Computed values

crystal & symmetry & case & theory & remark & result \\
\hline
NbC & #225 & cation-centered coherent twin boundary (CTB) on (111) & PBEsol on r2SCAN geometries & not checked against measurements & fault energy per unit area 170 mJ/m² \\
Ru & P63/mmc & I2 stacking fault on (0001), under 2% compressive biaxial strain in the plane & r2SCAN meta-GGA & not checked against measurements & fault energy per unit area 592 mJ/m² \\
GaN & #186 & I_2 stacking fault on (0001), at a hole carrier density n_h of 10×10^20 cm^-3 & PBEsol on r2SCAN geometries & not checked against measurements & fault energy per unit area 43.2 mJ/m² \\
SiC & #186 & single-layer Shockley stacking fault, (3,1) in Zhdanov's notation, in the (0001) plane, 4H polytype, Zhdanov symbol read towards the Si-terminated face, in-plane biaxial strain of +2% (tensile) & LDA on r2SCAN geometries & not checked against measurements & fault energy per unit area 16.6 mJ/m² \\
AlAs & F-43m & coherent twin boundary on (111), a rotation twin, with 10×10²⁰ free holes per cm³ & PBEsol on r2SCAN geometries & not checked against measurements & fault energy per unit area 6.0 mJ/m² \\
InP & F-43m & coherent twin boundary on (111), a rotation twin, with 2×10²⁰ free electrons per cm³ & r2SCAN meta-GGA & not checked against measurements & fault energy per unit area 10.5 mJ/m² \\
Re & #194 & (0001) I1 intrinsic stacking fault & PBEsol on r2SCAN geometries & not checked against measurements & fault energy per unit area 62.6 mJ/m² \\
Rh & #225 & CTB on (111) & RPBE on r2SCAN geometries & not checked against measurements & fault energy per unit area 92.5 mJ/m² \\
AlP & #216 & four-layer hexagonal inclusion on (111), both boundaries taken together & LDA on r2SCAN geometries & not checked against measurements & fault energy per unit area 31.6 mJ/m² \\
InN & P63mc & inversion domain boundary of the type IDB* on (10-10), under 3% tensile strain along the plane's normal, counting the work against that constant stress & LDA on r2SCAN geometries & not checked against measurements & fault energy per unit area 186 mJ/m² \\
Cd & #194 & (0001) I1 intrinsic stacking fault & RPBE on r2SCAN geometries & not checked against measurements & fault energy per unit area 13.2 mJ/m² \\
C & #227 & CTB on (111), at a hole carrier density n_h of 10×10^20 cm^-3 & PBEsol on r2SCAN geometries & not checked against measurements & fault energy per unit area 96.6 mJ/m² \\
Mg & #194 & I3 (T2) fault on the (0001) plane & r2SCAN meta-GGA & not checked against measurements & fault energy per unit area 56.5 mJ/m²; unrelaxed fault energy 57.0 mJ/m² \\
Ir & #225 & four-layer hexagonal inclusion on (111), both boundaries taken together & LDA on r2SCAN geometries & not checked against measurements & fault energy per unit area 852 mJ/m² \\
ZnSe & F-43m & antiphase boundary on (110), after sliding sideways from the ideal structure, with 2×10²⁰ free electrons per cm³ & PBEsol on r2SCAN geometries & not checked against measurements & fault energy per unit area 1712 mJ/m² \\
Au & #225 & ISF lying in the (111) plane & LDA on r2SCAN geometries & - & fault energy per unit area 33.2 mJ/m² \\